WAlAs (space group I4mm) | optB88-vdW | density of states within about 0.2 eV of the Fermi energy: 0.150 states/eV per atom | mean carrier speed at the Fermi energy: 4.189 10⁵ m/s
Chevrel-phase Mo6InSe8 (space group R-3), Br substituting for Se (3-fold site), 1 in 16 | WC (remark: doubtful: it includes the strain energy of another functional's geometry) | energy of substitution: -0.55 eV
TiMoN2O2 (space group C2/m) | MACE-MPA-0 (machine-learned potential) (remark: without LO-TO splitting) | maximum zone-center phonon frequency (no LO-TO splitting): 922 cm⁻¹
As1 Ga2 In1 P2 (1 0 0) (space group Imm2, orthorhombic), 8.1 Å thick layer | HSE06@PBE | calculated direct band gap: 2.022 eV
Ge3 O8 Pb1 (space group Immm, orthorhombic), gallium on the germanium site ($\mathrm{Ga_{Ge}}$) (site 2 of 2), substitution level 1/6 | WC (remark: doubtful) | cell spin magnetic moment: 0.351 Bohr magnetons | highest spin magnetic moment among all atomic sites: 0.053 Bohr magnetons
Al1 Lu1 Ni1 Re1 (space group F$\bar{4}$3m, cubic) | DFT-PBEsol (remark: without LO-TO splitting) | maximum zone-center phonon frequency (no LO-TO splitting): 278 cm⁻¹
Co3 Ge1 Pt1 Si3 (space group R3, rhombohedral), gallium on the cobalt site ($\mathrm{Ga_{Co}}$), 16.7% Ga-doped | DFT-r2SCAN | density of states within about 0.4 eV of the Fermi energy: 0.437 states/eV per atom
Co1 Cu1 Ni1 (0 1 0) (space group Imm2, orthorhombic), 3.6 Å thick layer | DFT-PBE | total magnetic moment per atom: 0.84 μB/atom
Y2In2AlGa3O12 (space group R3) | SevenNet-l3i5+D3(BJ) (machine-learned potential) | V/N: 11.6 Å^3/atom
Ag5 Cd1 Mg4 (space group P4/mmm, tetragonal), indium on the magnesium site ($\mathrm{In_{Mg}}$) (site 1 of 2), 25% In-doped | PBEsol+D3 | density of states within about 0.4 eV of the Fermi energy: 0.260 states/eV per atom
O2 Zr1, (100)-oriented slab, ≈9 Å thick, Zr → Sn substitution at the outermost Zr sites | DFT-PBE | average nearest-neighbor distance ⟨d$_{NN}$⟩: 2.082 angstrom | thickness between the outermost atoms: 7.465 angstrom | first-neighbor distance from a substitutional site to the film's host atoms: 2.041 angstrom
Pb4C3Ge (space group P-4m2), neutral C-on-Pb antisite (next to 2 C), 32-atom cell, from the pure elements | DFT-PBE (remark: doubtful: it includes the strain energy of another functional's geometry) | E$_{form}$: -2.15 eV
B2 NiMn (space group Pm$\bar{3}$m, cubic) | DFT-PBEsol | density of states within about 0.2 eV of the Fermi energy: 0.800 states/eV per atom | spin polarization near the Fermi level: -63.22 % | highest spin magnetic moment among all atomic sites: 3.323 Bohr magnetons
La1 O4 Sb1 (space group Pbcn, orthorhombic) | DFT-r2SCAN | V/N: 15.1 Å^3/atom
Ga4AlN5 (space group Imm2) | DFT-r2SCAN | calculated VBM–CBM gap: 2.35 eV; vs observed: Al0.2Ga0.8N (alloy, P63mc): optical gap 3.88 eV (film, n-type, on sapphire, from transmission cut-off near 320 nm, nominal composition, optical transmission)
S1 Se1 W1, antimony on the sulfur site ($\mathrm{Sb_{S}}$) in a sheet, substitution level 1/12 | DFT-PBE (remark: doubtful: the moment doesn't fit the electron count, so bands are partly filled on this k-mesh) | cell spin magnetic moment: 0.563 Bohr magnetons | highest spin magnetic moment among all atomic sites: 0.065 Bohr magnetons
PbSbAsO6 (space group P312) | SevenNet-0 (machine-learned potential) | V/N: 14.3 Å^3/atom
In1 N2 Tl1 (space group P3m1, trigonal), neutral indium-on-thallium antisite defect ($\mathrm{In_{Tl}}$) (site 2 of 2), 32-atom supercell, elemental reference states | PET-OMat-S (machine-learned potential) | E$_{form}$: -1.67 eV
Au3 Ni3 Sn2 (space group R$\bar{3}$m, rhombohedral), zinc on the gold site ($\mathrm{Zn_{Au}}$) (8-fold site), 16.7% Zn-doped | r²SCAN+rVV10+SOC | density of states within about 0.4 eV of the Fermi energy: 0.443 states/eV per atom
PbSO3 (space group P21/m), (010) surface, 8.0 Å film | HSE06@PBE | calculated VBM–CBM gap: 3.65 eV
B2 CoAl (space group Pm-3m), Ga substituting for Al, 1 in 16 | DFT-PBEsol | energy of substitution: 0.55 eV
Ga2 In1 N3 (space group Cmc2$_1$, orthorhombic) | DFT-PBE | V/N: 13.0 Å^3/atom
B2 PdCu (space group Pm-3m), (110) surface, 10.5 Å film | DFT-r2SCAN | E$_{surf}$: 1.64 J m⁻²
SiGe3 (space group P-4m2) | PET-OMat-S (machine-learned potential) | K$_0$: 64 GPa
Hf1 O8 Ti1 V2 (space group P1, triclinic) | DFT-r2SCAN | highest spin magnetic moment among all atomic sites: 1.056 Bohr magnetons | energy relative to the composition-weighted average of HfVO$_4$ and TiVO$_4$ in their Pc forms: 12.23 meV/atom
As1 Ga1 In1 P1 (0 1 0) (space group Cm, monoclinic), 8.2 Å thick layer | DFT-r2SCAN | IP: 5.42 eV
Ge1 Pt3 (0 1 0) (space group C2/m, monoclinic), 7.8 Å thick layer | DFT-PBEsol | E$_{vac}$ − E$_F$: 5.30 eV
Pd1 S1 Se1 (0 1 0) (space group P2$_1$2$_1$2$_1$, orthorhombic), 5.8 Å thick layer | DFT-PBEsol | E$_{surf}$: 0.42 J m⁻²
NbS2Cl2 (space group C2/m), neutral Cl vacancy, 30-atom cell | HSE06@PBE (remark: doubtful) | calculated largest energy gap near the Fermi level: 1.228 eV; vs observed: undoped NbS2Cl2 (C2/m): band gap 1.89 eV (single crystal, 298 K, indirect, optical absorption)
S1 Se3 Zn4 (space group P$\bar{4}$3m, cubic) | DFT (LDA) | V/N: 20.9 Å^3/atom
chalcopyrite-type ZnGeP$_2$, neutral vacant germanium site ($\mathrm{Va_{Ge}}$), 32-atom supercell, elemental reference states | PET-MAD-S 1.6 (machine-learned potential) | E$_{form}$: 4.38 eV
Hf1 O6 Si1 Sr2 (1 1 0) (space group Fm$\bar{3}$m, cubic), 10.9 Å thick layer | DFT-PBEsol | E$_{surf}$: 2.43 J m⁻²